Calculated properties

When the water-solvated [Ni(CH₂N₅)(OH)(H₂O)₄] complex (octahedral, triplet, ligand bound by 1 ring N; ligand, in any protonation state: 5-aminotetrazolate) is calculated with B3LYP-D4/C-PCM with no outer waters, the O-H bond distance (most positive H) is 0.971 Å, the E_ZPE is 432.1 kJ mol⁻¹ and the CN_Ni is 6.
When the gas-phase dissociative ionization e⁻ + Rh(allyl)3 → Rh(allyl)2⁺ + allyl + 2 e⁻ is calculated with ωB97M-V//ωB97X-D3(BJ) (remark: not checked against measurements), the 0 K thermochemical limit for the reaction is 8.31 eV.
When the aqueous cleavage of the Si-Si bond of SiH3-SiH3 (a cluster model of silicon) by acid hydrolysis with H3O⁺ (extra explicit H2O: 3, etchant: 1 mol/L, pathway: direct, no adduct) is calculated with r²SCAN-D4/SMD//B3LYP-D4 (remark: this method missed its lab check; probably too high, as the hydronium must stay beside the bond), the ΔGRC relative to isolated reactants (T = 25 °C) is 33.0 kJ mol⁻¹, the activation free energy with respect to the isolated reactants at 25 °C (Si–Si scission with Si–O formation and 2 H transfers) is 160.6 kJ mol⁻¹ and the ΔG of the product complex vs. separated reactants (25 °C) is -26.4 kJ mol⁻¹.
We ran optB88-vdW//rev-vdW-DF2 on Co(acac)2 adsorbed on Co/Si-terminated CoSi(100) (acac: acetylacetonate) (remark: the same calculation in rev-vdW-DF2 missed its lab check) and found that its E_ads (negative if bound) is -3.03 eV and its reaction energy to form it from solid cobalt and gaseous CH₄, H₂O and H₂ is 7.93 eV.
When a Ga atom (bonded to 4 O at 1.83 to 1.92 Å) in amorphous Ga-Zn oxide (Ga:Zn = 2:1) (defect-free, quenched sample 2) is calculated with HSE06 on r²SCAN geometries (remark: such values missed their lab check; a learned potential made the glass), the quadrupole interaction constant C_Q of the ⁷¹Ga nucleus is 34.6 MHz.
We ran ωB97X-D3(BJ) on gaseous TaOF3⁺ (doublet, cation of: trifluorooxotantalum) and found that its Ta–O distance is 1.890 Å, its distance from central Ta to ligand F is 1.808 Å, its min ∠F-Ta-F is 108 deg, its maximum F-Ta-F angle is 113 deg, its smallest angle subtended at tantalum by its fluorine and oxygen neighbours is 107 deg and its maximum F–Ta–O valence angle is 109 deg.
When the band of the skeletal bend at CH bonded to two C and Hf (the lower in wavenumber of 2 such; 2 modes per cell) at the reacting site before the step O-Hf(C5H5)(NMe2)2* → O-HfH(C5H5)(NMe2)* + MeN=CH2 (earlier: HfCp(NMe2)3 binds at O-H and loses NMe2 as HNMe2) on (101) surface of α-cristobalite SiO₂ with 4.9 Q³ silanols/nm² (A_cell = 1.6 nm²) is calculated with PBEsol (remark: not checked against measurements; rough, from few k-points), the total in-plane IR intensity per cell (both components added) is 1.0 km/mol.
We ran RPBE on rescaled r²SCAN geometries on a freestanding 0.67-nm-thick (111)-oriented thin film of iridium (Ir) in Fm-3m, No. 225 (number of atomic layers: 3, T: 300 K, transport axis: [1-21]) (remark: not checked against measurements) and found that its G_ball/W is 17.5 G₀/nm, its area-normalized ballistic conductance is 2.02 ×10¹⁵ S/m², its (G_bal/A)/(G_bal/A)_bulk is 1.02 and its σ/σ_bulk (same constant τ) is 0.805.
We ran transition-state theory on HSE06-D3(BJ)//r²SCAN+rVV10 on the reaction SiMe2(NMe2)2 → SiMe2(NMe2)* + NMe2* (SiMe2(NMe2)2 = bis(dimethylamino)dimethylsilane) on amorphous Al2O3 with 7.2 OH per nm² (1.11 nm² cell, gas at 10 Pa) (remark: r2SCAN+rVV10 missed its lab check on sticking probabilities; one patch of a glass that a learned potential made; other bonds change too; the saddle covers only part of the step; the slab has a lower form; with estimated vibrations) and found that its log10 of the first-order rate constant for reaction of the adsorbed species, in s⁻¹, at 250 °C is -4.6.
When the reaction RhF4* → RhF3* + F* on Rh(111) is calculated with RPBE//rev-vdW-DF2 (remark: this method puts whole depositions too far uphill), the ΔE of reaction with adsorbates at infinite separation is 0.00 eV.
When an O atom (bonded to 2 In and 1 Ga; 2.72 Å from the defect) at an O vacancy holding two H (charge 0; as two H on metals; the missing O was bonded to 2 In and 1 Ga; nearest metals Ga at 1.8 Å, In at 2.1 Å, In at 2.4 Å, Ga at 3.4 Å and Zn at 3.5 Å) in non-crystalline In–Ga–Zn oxide with [In]:[Ga]:[Zn] = 3:1:2 is calculated with LAK on r²SCAN geometries (remark: such values missed their lab check; a learned potential made the glass), the ¹⁷O quadrupole coupling constant (C_Q) is 2.65 MHz.
We ran a collision-limit estimate on CCSD(T)//PBE0-D3(BJ) with Lindemann falloff on the gas-phase reaction EtCpH → EtCp + H (EtCpH: 1-ethylcyclopentadiene) (remark: not checked against measurements) and found that its upper bound on the rate constant as log10(k/s⁻¹), 300 °C, 100 Pa N₂ is -14.0.
We ran r²SCAN on r²SCAN+rVV10 geometries on a C atom (bonded to H and 2 C; C-C 1.39 to 1.40 Å; one of 2 alike) of gaseous trimethoxy(phenyl)silane (SiPh(OMe)3) (isolated, in vacuum) and found that its ground-state q_Bader(C) is -0.10 e, its Bader charge on C in the core-hole state, including the charge of the hole is -1.22 e and its range of initial-state C 1s core-level shifts among like atoms (max − min) is 0.08 eV.
We ran a collision-limit estimate on ωB97M(2)//PBE0-D3(BJ) with Lindemann falloff on the gas-phase reaction WOCl4 → WOCl3 + Cl (remark: not checked against measurements) and found that its upper bound on the rate constant as log10(k/s⁻¹), 300 °C, 100 Pa N₂ is -8.5.
When a native nickel interstitial in nickel monosilicide (NiSi) in Pnma, No. 62 is calculated with r2SCAN (remark: not checked against measurements), the effective E_f of the defect in stoichiometric material at 300 °C is 1.34 eV.
We ran ωB97M-V//ωB97X-D3(BJ) on the unimolecular decomposition of the isolated Rh(SiH₃)(CO) cation to Rh(CO) + SiH₃⁺ (remark: not checked against measurements; unsure, as CCSD(T) disagrees) and found that its dissociation energy at 0 K is 3.07 eV.
When Ge in Fd-3m (in compression along [100], other stresses relaxed) is calculated with r2SCAN, the relative volume change at 12% compressive strain is -4.5 %, the relative volume change at 14% compressive strain is -5.0 %, the relative volume change at 16% compressive strain is -5.4 %, the relative volume change at 18% compressive strain is -6.0 %, the relative volume change at 20% compressive strain is -6.6 % and the relative volume change at 22% compressive strain is -7.2 %.
We ran PBE0-D3(BJ)//ωB97X-D3(BJ) on the gas-phase DEA channel NbO(OH)₃ + e⁻ → NbO(OH)₂⁻ + OH (remark: not checked against measurements) and found that its 0 K thermochemical limit for the reaction is 4.18 eV.
When the third transition state in the aqueous cleavage of the Si-Si bond of SiH3-SiH3 (a cluster model of silicon) by HF2⁻ (3 further explicit waters, etchant at 1 mol/L, associative path; at this point: Si-F forms and H transfer) is calculated with B3LYP-D4/C-PCM, the internuclear distance of the scissile Si–Si bond to the leaving group is 4.231 Å, the magnitude of the imaginary vibrational frequency is 92 cm⁻¹, the Si···F distance for the bond being formed is 2.392 Å and the forming bond–leaving group bond angle is 104 deg.
We ran ωB97M-V/SMD//B3LYP-D4 on the aqueous oxidation of the Si-Si bond of Si(SiH3)F2-SiH3 (a cluster model of silicon) by HO2⁻ (3 further explicit waters, etchant at 1 mol/L, multistep oxidation) (remark: this method missed its lab check) and found that its electronic complexation energy (reactant complex minus separated reactants) is -42.0 kJ mol⁻¹, its electronic energy of the first intermediate (adduct) relative to the separated reactants is -59.1 kJ mol⁻¹, its electronic energy of the second transition state relative to the separated reactants (Si-O forms and Si-O breaks) is -56.0 kJ/mol, its electronic energy of the second intermediate relative to the separated reactants (with the bond whole) is -59.0 kJ/mol, its electronic energy of the third transition state relative to the separated reactants (Si-O forms and Si-O breaks) is -47.7 kJ/mol and its ΔE(IM3, adduct) relative to separated reactants is -113.9 kJ mol⁻¹.
When SiH₃N(CH₃)₂ + CH₃ → SiH₂N(CH₃)₂ + CH₄ (abstraction, gas phase) is calculated with ωB97X-D3(BJ), the entropy change of the reaction at 298 K and 1 bar is -8.9 J/(mol K) and the reaction zero-point energy change ΔE_ZPE is 14.7 kJ mol⁻¹.
We ran r2SCAN on Bi on Pt's site at the intrinsic stacking fault on (111) in Pt in Fm-3m (remark: this method missed its lab check) and found that its change in fault energy per 1% of sites, estimated for a dilute random solid solution is -16.3 mJ/m².
When the gas-phase reaction RuCl3 → RuCl2 + Cl is calculated with a collision-limit estimate on ωB97M-V//PBE0-D3(BJ) with Lindemann falloff (remark: not checked against measurements; spin-orbit coupling is treated only roughly), the upper bound on the rate constant as log10(k/s⁻¹), 300 °C, 100 Pa N₂ is -8.0.
We ran r2SCAN on the P42/nmc tetragonal modification of ZrO₂ (εxx = εyy = -1% referred to the polar phase's (001) plane, this phase's own lowest-energy orientation) (remark: the same calculation in r2SCAN+rVV10 missed its lab check) and found that its energy relative to the polar o-phase (Pca2_1) film is 29.8 meV per formula unit.
When the intermediate in the aqueous oxidation of the Si-Ge bond of SiH(GeH3)(SiH3)-GeH3 (a cluster model of SiGe) by H2O2 (3 further explicit waters, etchant at 1 mol/L, multistep oxidation; at this point: adduct) is calculated with B3LYP-D4/C-PCM, the Si-Ge bond distance (bond to the leaving group) is 2.407 Å, the Si–O bond distance (new bond) is 1.950 Å and the angle subtended at the central atom by the added group and the leaving group is 86 deg.
When AlN (wurtzite), Sc content 12.5% of cation sites (fully relaxed, single Al₄₂Sc₆N₄₈ SQS, single domain) is calculated with LDA, the d33 is 10.4 pm/V, the d31 is -4.1 pm/V, the d15 is -3.1 pm/V and the thin-film piezoelectric coefficient d33,f along c, substrate-clamped is 6.86 pm/V.
We ran ωB97M-V//ωB97X-D3(BJ) on the gas-phase dissociative electron attachment e⁻ + TiCl2(OtBu) → TiCl2 + OtBu⁻ (remark: not checked against measurements) and found that its 0 K thermochemical limit for the reaction is 2.81 eV.
When 3C-SiC:Bi (F-43m, 0.926% of C sites, [Bi] = 4.5×10²⁰ cm⁻³) (neutral dopants arranged periodically, fixed undoped r2SCAN cell, without spin-orbit interaction) is calculated with TASK on r²SCAN geometries (remark: not checked against measurements), the electron–dopant scattering potential (rms matrix element × cell volume) for states 1.44 Å⁻¹ apart and 0.00 eV from the band edge is 220 eV Å³.
We ran r²SCAN on HSE06 geometries on a nitrogen-on-silicon antisite defect in β-silicon nitride (charge 0, spin 1/2, about C1 symmetry, nucleus: Si with 4 N at 1.72 to 1.79 Å, 2.76 Å from the atom with the most spin) and found that its spin density integrated over the atom's Voronoi cell is 0.009 electrons.
We ran rev-vdW-DF2 on OH adsorbed on Al-terminated θ-CuAl2(001) and found that its q_Bader(ads) is -0.96 e, its adsorption-induced work function change at a coverage of one adsorbate per 1.46 nm² is -0.21 eV and its highest harmonic vibrational frequency of the adsorbate is 3577 cm⁻¹.
When the gas-phase DEA channel PCl₂(NCO) + e⁻ → PCl₂⁻ + NCO is calculated with B2GP-PLYP-D3(BJ)//ωB97X-D3(BJ) (remark: not checked against measurements), the 0 K thermochemical limit for the reaction is 2.11 eV.
We ran r2SCAN on P substitutional for Si at the C11b MoSi₂ (211) twin boundary (solute coverage of one atom per 0.85 nm²) (remark: not checked against measurements) and found that its solute-induced change in the work of separation per solute atom in the Rice-Wang model, lowest-energy site on either fracture surface (negative = embrittling) is -0.84 eV, its change in work of separation per unit area (solute at its most stable site on either fracture surface) is -0.16 J m⁻² and its fracture-surface segregation energy, lowest over the sites of both surfaces, relative to substitutional solute in bulk MoSi₂ (negative = attractive) is -1.25 eV.